crystal & symmetry & case & theory & remark & result \\
\hline
SrLaZn$_{2}$Ga$_{2}$ & P$\bar{3}$m1, no. 164 & - & r²SCAN+rVV10 & - & DOS near E$_{F}$ (about ±0.2 eV) 0.458 states/eV per atom \\
ZrN & P$\bar{6}$2m, no. 189 & +1.2% isotropic strain within the (0001) plane & r²SCAN+rVV10 & - & DOS near E$_{F}$ (about ±0.2 eV) 0.658 states/eV per atom \\
Ti2MoPd & P4/mmm & - & HSE06 hybrid DFT & - & DOS near E$_{F}$ (about ±0.2 eV) 0.556 states/eV per atom; ⟨v$_{F}$⟩ 3.880 10⁵ m/s \\
Pt$_{3}$TeSe$_{5}$ & R3, no. 146 & - & r²SCAN+rVV10 & - & DOS near E$_{F}$ (about ±0.2 eV) 0.212 states/eV per atom \\
In$_{3}$BPSb$_{3}$ & R3m, no. 160 & - & HSE06 hybrid DFT & - & DOS near E$_{F}$ (about ±0.2 eV) 0.041 states/eV per atom \\
BaPtP & P$\bar{6}$m2, no. 187 & - & MS0 & - & DOS near E$_{F}$ (about ±0.2 eV) 0.550 states/eV per atom; ⟨v$_{F}$⟩ 5.044 10⁵ m/s \\
SrScGa & P4/nmm & - & GAM & doubtful: it relaxed to a cell whose proportions differ from the given one's by over 8% & DOS near E$_{F}$ (about ±0.2 eV) 1.029 states/eV per atom \\
CuAl2-type AgIn$_{2}$ & - & -1% isotropic strain within the (001) plane & GGA-PBEsol & - & DOS near E$_{F}$ (about ±0.2 eV) 0.378 states/eV per atom; mean in-plane normal stress in the tension-positive convention -1.202 GPa \\